Computed values

derived from HSE06, and from the study of doping limits (r2SCAN+rVV10, against HSE06's band edges) gives rhenium ditelluride [P-1] a doping-limit window width of 2.33 eV.